Within DFT-PBEsol, a V_C (q = 0) center (site 2 of 4) in ordered Hf0.875Ti0.125C (P4/mmm) (32-atom supercell, referenced to the pure elements) is found to have a ΔEf of 1.48 eV.
The (010) surface of Cu6Zn5Al (Cmmm) (18.9 Å film) was studied in SOGGA, where its DOS near EF (about ±0.2 eV) equals 0.272 states/eV per atom.
Within r²SCAN+D3(BJ), an atomically thin sheet of Al2Se3 (P3m1) (3-layer) is found to have an energy of cleavage of 0.55 J/m^2.
Within r²SCAN+rVV10, Tl3ClBr2 (Immm) is found to have a heat of formation of -1.11 eV/atom.
Within MACE-MPA-0 (machine-learned potential), Ti5N (C2/c) is found to have a compression modulus of 137 GPa.
Within HSE06+D3, an atomically thin sheet of ordered GaTe0.5S0.5 (C2/m) (number of layers: 1) is found to have an energy of cleavage of 0.17 J/m^2.
Within DFT-HSE06, an Ag_i (q = 0) center in Ag2CdSnS4 (Pm) (32-atom supercell, referenced to the pure elements) (remark: doubtful: it includes the strain energy of another functional's geometry) is found to have a ΔEf of 0.80 eV.
TaNb3Mo (P-1) was studied in optPBE-vdW, where its calculated band gap equals 0.00 eV.
A neutral C-on-Ge antisite (site 5 of 6) in Sn2Si5CGe6 (P1) (28-atom cell) was studied in DFT-HSE06, where its calculated energy gap between occupied and unoccupied states equals 0.000 eV.
Within DFT-HSE06, Ta2O5 (Cmmm) is found to have a calculated largest energy gap near the Fermi level of 3.570 eV and a calculated energy gap between occupied and unoccupied states of 3.570 eV. Experimentally, Ta2O5 (phase not stated) has a band gap of 3.9 eV.
IrAl3 (001) (Cmcm) (12.7 Å thin film) was studied in PET-OMAD-S (machine-learned potential), where its surface formation energy equals 1.91 J/m^2.
Within WC, Mg8Bi (100) (I4/mmm) (14.6 Å thin film) (remark: doubtful: it includes the strain energy of another functional's geometry) is found to have a surface formation energy of 0.83 J/m^2.
Within DFT-PBEsol, Sb substituting for P (site 6 of 6) in In4Ga3P6As (Imm2) (1 in 12) is found to have a ΔE_sub of 0.68 eV.
CaMo6Te6 (P-6) was studied in HSE12s, where its calculated energy gap between occupied and unoccupied states equals 0.020 eV.
A neutral Sc-on-Sn antisite (next to 4 Sc and 8 Sn) in LaScSn6 (P4/mmm) (32-atom cell) was studied in r²SCAN+D3(BJ)+SOC, where its DOS near EF (about ±0.4 eV) equals 0.542 states/eV per atom.
TiV5 (100) (Cmmm) (8.6 Å thin film) was studied in DFT-PBEsol, where its surface formation energy equals 2.47 J/m^2.
Within PBEsol+D3, InSn5GaBi (P4/mmm) (remark: doubtful: it includes the strain energy of another functional's geometry) is found to have a heat of formation of 0.02 eV/atom.
Within DFT-HSE06, Nb substituting for Mo in Ta2WMo (F-43m) (1 in 8) is found to have a ΔE_sub of 0.14 eV.
Within DFT-PBEsol, CoPS (P21/c) is found to have a lowest zone-centre optic mode frequency (negative when imaginary) of 176.9 1/cm.
The (11-20) surface of InBP2 (R3m) (7.3 Å film) was studied in DFT-r2SCAN, where its electron affinity (EA) equals 4.21 eV.
ordered In0.2Al0.8As0.4Sb0.6 (Cm) was studied in DFT-r2SCAN, where its electron band mass equals 0.27 m_e.
Mg2Zn3Al2 (010) (C2/m) (10.2 Å thin film) was studied in PBEsol+D3(BJ) (remark: doubtful: it includes the strain energy of another functional's geometry), where its surface formation energy equals 1.43 J/m^2.
Within DFT-r2SCAN, Ni3Bi2Se2 (I213) is found to have a lattice constant a of 8.158 Å.
Within DFT-r2SCAN, a neutral Ni-on-Cu antisite (next to 8 Cu and 4 Ni) in Co2Ni3Cu2 (I4mm) (35-atom cell, from the pure elements) is found to have a ΔEf of 0.09 eV.